Ag3(NO3)2(N3) in Cmc21, orthorhombic was studied in DFT-r2SCAN (remark: signs depend on the cell's orientation), where its piezo constant e15 equals 0.42 C m⁻², its piezo constant e24 equals -0.23 C m⁻², its piezo constant e31 equals 0.35 C m⁻², its piezo constant e32 equals -0.23 C m⁻² and its piezo constant e33 equals 0.12 C m⁻².
Bi12SiO20 in I23 was studied in DFT-r2SCAN (remark: signs depend on the cell's orientation), where its piezo constant e14 equals 1.37 C m⁻². When Bi12SiO20 (I23) is measured, the piezoelectric coefficient e14 is 1 C/m² (cubic, single crystal).